First-principles data

* ZnAlSbTe in P3m1, (01-18)-oriented surface: r²SCAN+rVV10 (remark: may be polar) E_surf 0.62 J/m2
* AgAsSe in Pnma, (010)-oriented surface: r²SCAN E_surf 0.33 J/m2
* Hf5NiSn3 in P63/mcm, (21-30)-oriented surface, spin polarisation off: GGA-PBEsol E_surf 1.71 J/m2
* Nb2FeCo3 in P63/mmc, (11-20)-oriented surface: r²SCAN E_surf 2.65 J/m2
* Al16Ti7TcO40 in Fmm2, (100)-oriented surface: r²SCAN E_surf 1.33 J/m2
* Zr5ZnSb3 in P63/mcm, (10-10)-oriented surface: r²SCAN E_surf 1.24 J/m2
* Hf3Ni5 in Cmcm, (011)-oriented surface, spin polarisation off: r²SCAN E_surf 2.24 J/m2
* Ga16Sn7TcO32 in Cm, (001)-oriented surface: r²SCAN (remark: may be polar) E_surf 0.76 J/m2
* Fe5Pt in Cmmm, (010)-oriented surface: r²SCAN E_surf 2.55 J/m2
* La4PdCu3 in Pm, (001) surface: LDA E_surf 1.12 J/m2
* ZnIn2GeN4 in I-42m, (102)-oriented surface: r²SCAN+rVV10 E_surf 1.88 J/m2
* LiMgAg3 in P4/mmm, (102)-oriented surface: r²SCAN E_surf 0.91 J/m2
* LiSn3Te4 in Cmmm, (221)-oriented surface: r²SCAN+rVV10 E_surf 0.39 J/m2
* OsGe32Si31 in P-43m, (310)-oriented surface: r²SCAN (remark: may be polar) E_surf 1.43 J/m2
* MgF2 in Pa-3, (111) surface: r²SCAN+rVV10 E_surf 0.83 J/m2
* Ni9Ge4B2 in I-42m, (110)-oriented surface, spin polarisation off: r²SCAN E_surf 1.38 J/m2
* Fe5Ni2 in I4/mmm, (110)-oriented surface: r²SCAN E_surf 2.36 J/m2
* LiGe2As3 in Cc, (11-1)-oriented surface: r²SCAN+rVV10 E_surf 0.66 J/m2
* Ca3Cu2Al7 in R-3m, (01-12)-oriented surface: r²SCAN E_surf 1.07 J/m2
* CeIn2Bi in P4/mmm, (111)-oriented surface: r²SCAN E_surf 0.55 J/m2
* PbPtSe in P213, (110)-oriented surface: r²SCAN E_surf 0.77 J/m2
* PtCu2Zn in P4/mmm, (001)-oriented surface: r²SCAN E_surf 1.77 J/m2
* Ca2Zn2P3 in C2/m, (111)-oriented surface: r²SCAN E_surf 0.69 J/m2
* LiMg3Rh2 in P-3m1, (01-11)-oriented surface: r²SCAN E_surf 1.21 J/m2